chalcopyrite CuInTe<sub>2</sub>(110), film thickness 6.7 Å / GGA-PBE / average nearest-neighbor distance 2.611 angstrom / extent of the slab's atomic coordinates along the surface normal 4.793 angstrom / minimum nearest-neighbour distance 2.532 angstrom
cinnabar-type CdTe / GGA-PBE / lattice parameter along the a axis 4.618 angstrom / c lattice constant 10.48 angstrom / density 6.177 g cm⁻³ / average nearest-neighbor distance 2.892 angstrom / minimum nearest-neighbour distance 2.892 angstrom; vs measured: CdTe (cubic, F-43m): density = 5.87 g/cm³ (300 K)
AlGaN<sub>2</sub>(100) (#29), film thickness 11.0 Å / HSE06@PBE / VBM depth below vacuum 6.52 eV
cubic BaZrO<sub>3</sub>, substitutional Ca impurity at the Ba site (Ca<sub>Ba</sub>), on 1 of 8 sublattice sites / RPBE / calculated widest gap in the density of states around E<sub>F</sub> 3.275 eV / calculated HOMO-LUMO energy gap ΔE<sub>HL</sub> 3.275 eV; vs measured: undoped BaZrO3 (cubic perovskite, Pm-3m): band gap = 5.33 eV
SrC<sub>2</sub>N<sub>2</sub>S<sub>2</sub> (#15) / GGA-PBEsol / frequency of the highest optical mode at Γ in the computed cell 2075 cm⁻¹
NiAuSn8 (C222), (010) surface, 17.5 Å film / r²SCAN (remark: doubtful) / DOS within ~0.2 eV of E<sub>F</sub> 0.410 states/eV per atom
GaAlAs2 (P3m1) / r²SCAN / lattice parameter along the a axis 4.000 angstrom / c lattice constant 19.77 angstrom
NbSSe (#164), isolated sheet, 1-layer-thick film / PBE+D3(BJ) (remark: doubtful) / electron work function 5.81 eV